DFT results

| Compound | Symmetry | System | Functional | Remark | Result |
|---|---|---|---|---|---|
| TmLa | P-6m2 | +3.38% shear strain between [1-100] and [11-20] | PBE | - | mean distance to the nearest neighbour 3.672 Å; shortest distance from La to its first shell of neighbours 3.672 Å; longest distance from La to its first shell of neighbours 3.787 Å |
| Y₃Sc₂InN₆ | No. 156 | - | PET-OMat-S (machine-learned potential) | without LO-TO splitting | highest zone-center phonon frequency 577 cm⁻¹ |